Calculated properties

When B2 ZrCu (under uniaxial strain of +1% in the [110] direction) is calculated with GGA-PBE, the density of states within about 0.2 eV of the Fermi level is 1.331 states/eV per atom and the mean Fermi velocity is 3.042 10⁵ m/s.
When IrHf3Si4 (space group Pm, #6) is calculated with PET-OMat-S (machine-learned potential), the volume is 16.3 Å³/atom.
When RuFe (space group Pm-3m, #221) is calculated with PW91, the net magnetic moment is 1.43 μB/atom.
When HfBaS3 (space group P6_3/mmc, #194) is calculated with r²SCAN, the computed band gap is 0.48 eV.
When AlScN2 (space group Cm, #8) (under uniaxial strain of +3% in the [001] direction) is calculated with r²SCAN, the mean electron effective mass is 1.43 m_e.
When Cu7Ni (space group Fm-3m, #225) is calculated with WC, the density of states within about 0.2 eV of the Fermi level is 0.316 states/eV per atom.
We ran GGA-PBEsol on a 2D sheet of FeMnI4 (remark: not the ground state) and found that its density of states at the Fermi level is 0.813 states/eV per atom, its spin polarisation near the Fermi level is -99.41 % and its largest spin moment on one atom is 4.364 μB.
We ran LDA on cubic SrVO3 (space group Pm-3m) (-1.5% biaxial strain in the (110) plane) (remark: doubtful) and found that its net magnetic moment is 0.04 μB/atom.
We ran MACE-MPA-0 (machine-learned potential) on CSi5N8 (space group R-3m, #166) and found that its bulk modulus is 295 GPa.
When Pt4GeSi3 (space group Pmn2_1, #31) (biaxial ε_∥ = +2.4%, (010) plane) is calculated with GGA-PBEsol, the density of states within about 0.4 eV of the Fermi level is 0.259 states/eV per atom, the energy relative to the unstrained cell is 13.49 meV/atom and the mean in-plane stress, positive in tension is 5.750 GPa.
We ran GGA-PBEsol on ZrGeSi (space group C2/c, #15) and found that its mean distance from the Zr site to its 10 nearest neighbours is 2.852 Å.
We ran revTPSS on a 2D sheet of Ga2SeS (uniaxial Δa/a_0 = +2% at fixed transverse dimensions, with a the shortest lattice vector) (remark: doubtful) and found that its electron affinity is 3.98 eV.
When SiC (space group P-6m2, #187) is calculated with LDA (remark: doubtful: it includes the strain energy of another functional's geometry), the energy relative to the P63mc structure is 1284 meV/atom.
When 1T-SnSSe is calculated with PET-MAD-S 1.6+D3(BJ) (machine-learned potential), the shear modulus (Hill average) is 20.32 GPa, the Young's modulus (Hill average) is 51.72 GPa, the elastic constant C11 is 116.8 GPa, the elastic constant C12 is 42.33 GPa, the elastic constant C13 is 14.35 GPa and the elastic constant C33 is 35.16 GPa.
When Al2PSb (space group R3m, #160) (ε_biax = -2.4% in the (11-20) plane, all other strains zero) is calculated with GGA-PBEsol, the energy relative to the unstrained cell is 15.03 meV/atom and the mean in-plane stress, positive in tension is -4.207 GPa.
We ran MACE-MPA-0 (machine-learned potential) on NaAlNb2O6 (space group P4/mmm) (remark: without LO-TO splitting) and found that its highest zone-center phonon frequency is 663 cm-1.
When Al2GaInSe6 (space group R3, #146) (under uniaxial strain of +1% in the [11-20] direction) is calculated with GGA-PBEsol, the energy relative to the unstrained cell is 0.540 meV/atom and the uniaxial stress, positive in tension is 0.866 GPa.
When Cd2SnGeO6 (space group R3) is calculated with MACE-MPA-0 (machine-learned potential), the shear modulus (Hill average) is 74.51 GPa, the Young's modulus (Hill average) is 192.3 GPa, the elastic constant C11 is 298.2 GPa, the elastic constant C12 is 133.2 GPa, the elastic constant C13 is 91.94 GPa and the elastic constant C33 is 192.1 GPa.
We ran rev-vdW-DF2 on Hf5ZrN6 (space group P-6m2) (-1% biaxial strain in the (0001) plane) and found that its computed band gap is 0.00 eV.
We ran r²SCAN on Ru4Nb3Ti (space group P4/mmm, #123) (ε_biax = -3.6% in the (001) plane, all other strains zero) and found that its density of states within about 0.2 eV of the Fermi level is 0.996 states/eV per atom.
We ran GGA-PBEsol on SnGe11 (space group P3m1) and found that its formation energy is 0.04 eV/atom.
When TiMg2GeO6 (space group R3, #146) is calculated with GGA-PBE, the hole mass (harmonic mean over directions) is 1.646 m_e.
We ran rVV10 on NbTiBa2O6 (space group P4/mmm, #123) (remark: doubtful: it includes the strain energy of another functional's geometry) and found that its formation energy is -3.17 eV/atom.
When Ti2ZrMoSi4 (space group Pm) (+1.2% uniaxial strain along [100]) is calculated with LDA, the density of states within about 0.2 eV of the Fermi level is 0.520 states/eV per atom, the energy relative to the unstrained cell is 1.822 meV/atom and the uniaxial stress, positive in tension is 3.363 GPa.